Simulation summary

formula	symmetry	case	method	result
intermetallic Pd2AuAg2In2	C2/m, monoclinic	-	r2SCAN meta-GGA	volume 18 Å³ per atom
Ta4CoSi (tantalum cobalt silicide)	I422, tetragonal	(100) slab, 12.2 Å film	HISS+SOC	work function 3.4 eV
BaGaSnSb3 (barium gallium tin antimonide)	P21/m, monoclinic	Vac_Sb (q = 0) defect (next to 2 Ba, 3 Ga and 1 Sn), 24-atom cell, from the pure elements	r2SCAN meta-GGA	formation energy 1.7 eV
(100) Ga2Al3As3Sb2 surface	Imm2, orthorhombic	6.2 Å film	HSE06 hybrid DFT	calculated smallest direct gap 0.970 eV